Computed values

1. CoNiIn (space group P3m1), +3% biaxial strain in the (0001) plane, other dimensions held: SevenNet-l3i5 (machine-learned potential) strain-induced change in total energy 23.27 meV per atom, average of the two in-plane principal stresses (tension taken as positive) 8.272 GPa
2. Sn2Pb3Si3 (space group R3m, No. 160), +1% biaxial strain in the (0001) plane: PET-MAD-S 1.6 (machine-learned potential) strain-induced change in total energy 1.894 meV per atom, average of the two in-plane principal stresses (tension taken as positive) 0.921 GPa
3. In2O3 (space group P3_121, No. 152), +1% biaxial strain in the (11-20) plane: r2SCAN meta-GGA strain-induced change in total energy 1.743 meV per atom, average of the two in-plane principal stresses (tension taken as positive) 2.523 GPa
4. ordered W0.6Mo0.4C (space group Cm, No. 8), +0.75% biaxial strain in the (100) plane: SevenNet-0 (machine-learned potential) strain-induced change in total energy 1.967 meV per atom, average of the two in-plane principal stresses (tension taken as positive) 3.960 GPa
5. CuIn3As2Se2 (space group P-4m2, No. 115), +1.5% uniaxial strain along [110]: DFT (PBEsol) strain-induced change in total energy 0.651 meV per atom
6. cinnabar-type HgTe, +1% biaxial strain in the (0001) plane: DFT-LDA (remark: doubtful: it relaxed to a cell whose proportions differ from the given one's by over 8%) strain-induced change in total energy 1.166 meV per atom, average of the two in-plane principal stresses (tension taken as positive) 0.677 GPa
7. PtNi7Si8 (space group Cm, No. 8), +3% uniaxial strain along [010], other dimensions held: DFT (PBE) (remark: doubtful) strain-induced change in total energy 7.492 meV per atom
8. B1 AgCl, +3% biaxial strain in the (110) plane, other dimensions held: vdW-DF strain-induced change in total energy 9.188 meV per atom, average of the two in-plane principal stresses (tension taken as positive) 1.869 GPa
9. Ga3As2Sb (space group Cm, No. 8), +1.6% uniaxial strain along [001], other dimensions held: DFT (PBE) strain-induced change in total energy 2.088 meV per atom, uniaxial stress σ (positive in tension) 1.660 GPa
10. Ni4Bi3Sb (space group P-6m2), +3% uniaxial strain along [1-100], other dimensions held: PET-MAD-S 1.6 (machine-learned potential) strain-induced change in total energy 7.783 meV per atom, uniaxial stress σ (positive in tension) 4.339 GPa
11. InSbOF5 (space group C2/m, No. 12), +2.25% shear strain between [001] and [010]: SevenNet-0 (machine-learned potential) strain-induced change in total energy 0.251 meV per atom, shear component of the stress tensor 0.241 GPa
12. GeHf3O8 (space group C2), +3.38% shear strain between [001] and [010]: PET-OMat-S (machine-learned potential) strain-induced change in total energy 1.945 meV per atom, shear component of the stress tensor 0.681 GPa